First-principles data

With r2SCAN+rVV10, we obtain for the reaction O-H* + SiH3(NSi2H6) → O-SiH3* + disilazane (first ligand exchange) on α-cristobalite SiO2(101) terminated by 4.9 non-geminal single silanol groups per nm² (periodic surface cell, 1.63 nm²) a Bader charge of the reacting O atom at the transition state of -1.58 e, a Bader charge of the reacting H atom at the transition state of 0.54 e, a Bader charge of the reacting Si atom at the transition state of 2.88 e and a Bader charge of the reacting N atom at the transition state of -2.19 e.

Calculations on the reaction Ru(tmm)(CO)3 → Ru(tmm)(CO)2* + CO (Ru(tmm)(CO)3 = tricarbonyl(trimethylenemethane)ruthenium) at a full inhibitor layer of (dimethylamino)trimethylsilane (bound by SiMe3(NMe2) + H* → SiC3H9* + C2H7N; 2.5 per nm²), less one molecule per cell, on a-HfO2 (6.7 OH/nm²) (simulation cell cross-section 1.19 nm²) with r2SCAN+rVV10 (remark: an unconfirmed saddle; one patch of a glass that a learned potential made) yield a Bader charge of the reacting O atom at the transition state of -1.34 e, a Bader charge of the reacting Ru atom at the transition state of 0.89 e and a Bader charge of the reacting C atom at the transition state of 1.08 e.

Calculations on the reaction Ru(tmm)(CO)3 → Ru(tmm)(CO)2* + CO (Ru(tmm)(CO)3 = tricarbonyl(trimethylenemethane)ruthenium) at a full inhibitor layer of acetylacetone (enol) (bound by Hacac + OH* → C5H7O2* + H2O; 3.6 per nm²), less one molecule per cell, on a-Al2O3 (7.2 OH/nm²) (simulation cell cross-section 1.11 nm²) with r2SCAN+rVV10 (remark: an unconfirmed saddle; one patch of a glass that a learned potential made; the slab has a lower form) yield a Bader charge of the reacting O atom at the transition state of -1.35 e, a Bader charge of the reacting Ru atom at the transition state of 0.88 e and a Bader charge of the reacting C atom at the transition state of 1.18 e.